crystal, space group, system, functional, remark, result
MgZnO2, #166, -1% axial strain in the [1-100] direction, PBE, -, lowest optical phonon at the zone centre (negative if imaginary) 177.1 cm⁻¹
NaScZr2O6, #225, -, MACE-MPA-0 (machine-learned potential), -, lowest optical phonon at the zone centre (negative if imaginary) -319.0 cm⁻¹
CdMgSSe, #156, -, PBE, -, lowest optical phonon at the zone centre (negative if imaginary) 49.99 cm⁻¹; mean electronic relative permittivity 5.297; long-wavelength refractive index (mean over directions) 2.301
wurtzite cuprous chloride, #186, +3% biaxial (0001) strain at constant perpendicular cell length, GFN1-xTB (tight binding), -, lowest optical phonon at the zone centre (negative if imaginary) 55.41 cm⁻¹
K2NiO2, #139, biaxially strained by -2.4% in the (001) plane, PBEsol, -, lowest optical phonon at the zone centre (negative if imaginary) 90.87 cm⁻¹
orthorhombic perovskite potassium niobium oxide, -, -, PBE, doubtful, lowest optical phonon at the zone centre (negative if imaginary) 31.15 cm⁻¹
Nb2CN, #164, biaxially strained by +1% in the (0001) plane, PBEsol, -, lowest optical phonon at the zone centre (negative if imaginary) 168.7 cm⁻¹
SrPbRu2O6, #121, -, MACE-MPA-0 (machine-learned potential), -, lowest optical phonon at the zone centre (negative if imaginary) -86.53 cm⁻¹
TiSi3O8, #12, with the lattice vectors of GeSi3O8, r2SCAN, -, lowest optical phonon at the zone centre (negative if imaginary) 152.8 cm⁻¹; mean electronic relative permittivity 4.145; long-wavelength refractive index (mean over directions) 2.036
HfZrCrN3, #107, -, MACE-MPA-0 (machine-learned potential), -, lowest optical phonon at the zone centre (negative if imaginary) 113.0 cm⁻¹
HfWSiPd, Pmmm, at 5 GPa, PBE, -, lowest optical phonon at the zone centre (negative if imaginary) 94.83 cm⁻¹
SrAgAs, #194, -, r2SCAN, -, lowest optical phonon at the zone centre (negative if imaginary) 59.22 cm⁻¹